Within LDA, ordered Sn₁.₅Si₁.₅N₄ (space group R3) (remark: doubtful: it includes the strain energy of another functional's geometry) is found to have a formation energy per atom of -0.5 eV/atom.
SrSnP (space group P4/nmm) was studied in SevenNet-l3i5 (machine-learned potential), where its atomic volume equals 29 Å³ per atom.
Within PBE, NiFe₄ (space group R3̄m) is found to have an atomic volume of 12 Å³ per atom.
CoMgSr₃O₆ (space group R3̄c) (ISPIN = 1) was studied in PBEsol, where its relative energy (reference: run with ferromagnetic initial moments) equals 120.8 meV per Co atom.